Computed values

Compound, Space group, System, Method, Quadrupole coupling eQVzz/h of ⁶⁹Ga [MHz], Net spin on the atom (in its Voronoi cell) [electrons]
wurtzite GaN, P63mc, "As atom occupying a N lattice site complexed with a Mn atom occupying a Ga lattice site (As_N–Mn_Ga), charge +2, spin 1, about C3v symmetry, nucleus: Ga with 4 N at 1.93 to 1.95 Å, 5.82 Å from the atom with the most spin, mean of 6 alike", PBEsol on HSE06 geometries, -6.54, 0.001